Calculations on the (100) face of Cu2BeGeTe4 in I-4 with r2SCAN+rVV10 yield a specific surface energy of 0.75 J/m2.
With r2SCAN, we obtain for the (201) face of cobalt boride Co3B in Pnma a specific surface energy of 2.62 J/m2.
With r2SCAN, we obtain for the (100) face of antiperovskite Sc3SnC a specific surface energy of 1.37 J/m2.
Calculations on the (01-11) face of Nd6Ge3S14 in P3 with r2SCAN+rVV10 yield a specific surface energy of 0.76 J/m2.